Ga6P4SbAs in #21 | GGA-PBEsol | electron effective mass 0.09 m_e
Rb2LiRhF6 in #225 | TASK | electron effective mass 4.12 m_e
Al2SSe2 in #109 | BLYP | electron effective mass 0.31 m_e
SnBrI in #62, in the SnClI lattice | optB88-vdW (remark: doubtful) | electron effective mass 0.31 m_e
Ba4NiSbO8 in #65 | r²SCAN | electron effective mass 1.51 m_e
KSrSb in P63/mmc | r²SCAN | electron effective mass 0.33 m_e
Ga7AlTe3Se5 in P3m1, +1.5% biaxial strain in the (0001) plane, other dimensions held | r2SCAN+D3(BJ) | electron effective mass 0.14 m_e
Ag2Mo2O7 in P-1, -1% biaxial strain in the (100) plane | r2SCAN+rVV10 | electron effective mass 2.54 m_e
Ga4Al3PAs6 in #160 | GGA-PBEsol | electron effective mass 0.06 m_e
MnCrF5 in #15 | GGA-PBEsol (remark: doubtful) | electron effective mass 1.80 m_e
C12H24N2S2 in #2, under 3 GPa | HISS | electron effective mass 2.55 m_e
LuAgS2 in #109, under 6 GPa | GGA-PBEsol (remark: doubtful: the result may have an error that comes from the set-up or the analysis) | electron effective mass 0.36 m_e
In2Al2PSb3 in #115 | r²SCAN | electron effective mass 0.08 m_e
ZnGeO3 ilmenite | GGA-PBEsol | electron effective mass 0.23 m_e
SiO2 in #180, uniaxially strained by +0.8% along [0001] | LDA | electron effective mass 0.53 m_e [experiment: SiO2 (amorphous): electron mass 0.5 m_e (film, tunnelling effective mass, thermally grown thin oxide, Fowler-Nordheim tunnelling)]
Cd2Zn3Se3Te2 in #8 | r²SCAN | electron effective mass 0.10 m_e